TiWO5 (space group #25), on the lattice of HfWO5 | GGA-PBEsol | mean nearest-neighbour (NN) spacing 1.828 angstrom | avg. NN distance at the Ti site (5 neighbors) 2.000 angstrom
AgAlSSe (space group R3m), +1.5% biaxial strain in the (0001) plane | GGA-PBE | energy relative to the unstrained structure 2.850 meV/atom | direction-averaged in-plane stress σip (positive for tension) 1.324 GPa
CoPtNi2Si4 (space group Pm) | SevenNet-l3i5 (machine-learned potential) | lowest zone-center optical phonon frequency (negative if imaginary) 95.02 cm-1
K4ZnBiAs (space group #160), +1% biaxial strain in the (10-10) plane | r²SCAN | volume per atom 41.2 Å³ per atom
SrCaTi2O6 (space group I-42m), -4.5% biaxial strain in the (001) plane, other dimensions held | PET-OMat-S (machine-learned potential) | energy relative to the unstrained structure 62.01 meV/atom | direction-averaged in-plane stress σip (positive for tension) -20.68 GPa
Zn5S4Se (space group #160) | Stillinger-Weber (force field) | arithmetic mean of the Voigt and Reuss shear moduli 27.10 GPa | polycrystalline Young's modulus (Hill) 73.30 GPa | C11 117.8 GPa | C12 63.85 GPa | C13 63.39 GPa | C33 130.0 GPa
GaAl (space group R-3m), -3% biaxial strain in the (0001) plane, other dimensions held | PET-OMAD-S (machine-learned potential) (remark: without LO-TO splitting) | top zone-centre optical mode 271 cm-1
W3Mn3B4 (space group #38), +1% uniaxial strain along [001] | GGA-PBEsol | density of states within about 0.2 eV of the Fermi energy 0.561 states/eV per atom | spin polarisation in the vicinity of the Fermi level 15.62 % | highest spin magnetic moment among all atomic sites 1.864 Bohr magnetons | energy relative to the unstrained structure 1.219 meV/atom | σ_uniaxial (tensile > 0) 4.090 GPa
Sn4S3Se5 (space group #8), -4.5% biaxial strain in the (010) plane | rev-vdW-DF2 | maximum first-shell bond length around sulfur 2.657 angstrom | out-of-plane strain normal to (010) 2.660 %
VReS4, atomically thin sheet, -2% biaxial strain in its plane | AM05 (remark: doubtful) | directionally averaged hole effective mass (harmonic mean) 1.306 m_e
ThPt2Ge2 (space group #129), -1% biaxial strain in the (001) plane | r2SCAN+D3(BJ) | volume per atom 18.7 Å³ per atom
Cd3ZnSe2Te2 (space group #156) | SevenNet-l3i5+D3(BJ) (machine-learned potential) | C44 10.77 GPa | Poisson's ratio νH in the Hill approximation 0.378 | polycrystalline longitudinal sound velocity 3.319 km s⁻¹ | transverse acoustic velocity vT in polycrystalline form 1.472 km s⁻¹ | ΘD (elastic) 159.0 K